Simulation summary

## FrRb2SiF7 (P4/mbm, #127)
DFT-r2SCAN results
principal EFG component V_zz at the Fr site: -11.4 ×10²¹ V/m²
(V_xx − V_yy)/V_zz at the Fr site: 0.00
principal EFG component V_zz at the Rb site: -0.97 ×10²¹ V/m²
(V_xx − V_yy)/V_zz at the Rb site: 0.60
abs(C_Q) for Rb: 3.12 MHz
highest-frequency Rb NQR line: 1.65 MHz

## Ca2Al3O5(OH)3 (Cmce)
DFT-r2SCAN results
minimum O–H interatomic distance: 0.96 angstrom
minimum Al–O interatomic distance: 1.74 angstrom
minimum Ca–O interatomic distance: 2.29 angstrom

## BiRhRuO6 (P42nm, #102)
DFT-r2SCAN results
largest on-site spin moment (sphere-integrated): 1.04 μB
ΔE (lowest non-altermagnetic order minus lowest altermagnetic order): -17 meV per magnetic atom

## FrLiMgTe2 (I-4m2, #119)
DFT-r2SCAN results
r²SCAN bandgap excluding SOC: 2.94 eV